Simulation summary

trigonal Hf₃Sc₂N₄ in P3̄m1, dilute-limit Mn incorporation
functional: r2SCAN
heat of solution of Mn: 1.24 eV
heat of solution of Mn at saturation: 1.47 eV
change of volume by one atom of Mn: -5.4 Å³

tetragonal Zr₈ZnN₄ in I4/m, dilute-limit Mn incorporation
functional: r2SCAN
heat of solution of Mn: -0.08 eV
heat of solution of Mn at saturation: 0.06 eV
change of volume by one atom of Mn: 1.8 Å³

Zr2Si in I4/mcm, dilute Mn solute
functional: r2SCAN
heat of solution of Mn: 0.46 eV
heat of solution of Mn at saturation: 0.72 eV
change of volume by one atom of Mn: 3.2 Å³
binding energy of Mn with a vacancy: -0.15 eV

orthorhombic Nb₃TaC₄ in Cmmm, dilute-limit Mn incorporation
functional: r2SCAN
heat of solution of Mn: 0.79 eV
heat of solution of Mn at saturation: 0.91 eV
change of volume by one atom of Mn: -1.4 Å³

orthorhombic SnAg₃, dilute-limit Mn incorporation
functional: r2SCAN
heat of solution of Mn: 0.08 eV
heat of solution of Mn at saturation: 0.19 eV
change of volume by one atom of Mn: -1.3 Å³
binding energy of Mn with a vacancy: 0.01 eV

Ti2CN in P4/mmm, dilute Mn solute
functional: r2SCAN
heat of solution of Mn: 1.02 eV
heat of solution of Mn at saturation: 1.13 eV
change of volume by one atom of Mn: -0.7 Å³

rhombohedral Ti₅Ga₂N₃ in R3̄m, dilute-limit Mn incorporation
functional: r2SCAN
heat of solution of Mn: 0.35 eV
heat of solution of Mn at saturation: 0.35 eV
change of volume by one atom of Mn: 0.7 Å³

orthorhombic AlFeSi₂ in Cmcm, dilute-limit Mn incorporation
functional: r2SCAN
heat of solution of Mn: -0.65 eV
heat of solution of Mn at saturation: 0.26 eV
change of volume by one atom of Mn: 2.1 Å³

NiIr3 in I4/mmm, dilute Mn solute
functional: r2SCAN
heat of solution of Mn: -0.99 eV
heat of solution of Mn at saturation: 0.16 eV
change of volume by one atom of Mn: 1.8 Å³

tetragonal Co₈Fe in I4/mmm, dilute-limit Mn incorporation
functional: r2SCAN
heat of solution of Mn: -0.43 eV
heat of solution of Mn at saturation: 0.16 eV
change of volume by one atom of Mn: 2.1 Å³